Calculated properties

At the r2SCAN on HSE06 geometries level, a N vacancy in c-boron nitride (charge 0, spin 1/2, about D2d symmetry, nucleus: N with 4 B at 1.56 Å, 2.9 Å from the atom with the most spin, mean of 2 alike) shows a ¹⁴N nuclear quadrupole coupling constant of -0.10 MHz and a spin-up minus spin-down electron count in the atom's Voronoi cell of 0.000 electrons.